DFT results

## La5Ru2Zn (Fmmm), neutral N_i defect, 32-atom cell
HISS results
D(E) averaged from about 0.4 eV below to about 0.4 eV above EF: 0.657 states/eV per atom

## Sr2Cu4GaSn3 (P-4m2)
PBEsol results
D(E) averaged from about 0.4 eV below to about 0.4 eV above EF: 0.422 states/eV per atom